Computed values

ωB97X-D3(BJ) gives the gas-phase Cl/N(CH3)2 exchange between VCl4 and Al(N(CH3)2)3 yielding V(N(CH3)2)Cl3 and Al(N(CH3)2)2Cl a new V–N bond length in the first product of 1.77 Å, a Mayer bond order between the newly bonded V and N atoms in the first product of 1.28, a first product's Hirshfeld charge on vanadium of 0.35 e, a new Al–Cl bond length in the second product of 2.10 Å, a Mayer bond order of the new Al-Cl bond in the second product of 1.13 and a partial atomic charge of aluminum in the second product (Hirshfeld method) of 0.57 e.